Calculated properties

crystal  symmetry  system  method  remark  result
Ag8Cu  No. 162  -  MEAM (force field)  without LO-TO splitting  maximum zone-center phonon frequency (no LO-TO splitting) 163 cm-1
Mg8Ga  I4/mmm  -  PBEsol  -  E_form 0.0 eV atom⁻¹
Ag2SnGeBr6  No. 146  neutral germanium vacancy, 40-atom cell, from the pure elements  r²SCAN  -  ΔE_f 1.3 eV
Ti2MoC2Si  No. 186  zirconium substituting for titanium (3-fold site), 1 in 16  r²SCAN  -  energy of substitution 0.3 eV
Cs2InCrI6  No. 225  (110) facet, 12.5 Å film  r²SCAN  not the ground state  surface energy σ 0.1 J/m^2
Cs4AsI  No. 166  germanium substituting for arsenic, 1 in 4  N12  -  calculated gap between the highest occupied and lowest unoccupied levels 0.000 eV
V2Mo2Ge3Si5  No. 38  titanium substituting for vanadium (next to 3 Ge and 7 Si), 1 in 6  LDA  doubtful: it includes the strain energy of another functional's geometry  energy of substitution -0.2 eV
Hf2Co6B  No. 225  (111) facet, 12.9 Å film  PBEsol  -  electron work function 4.9 eV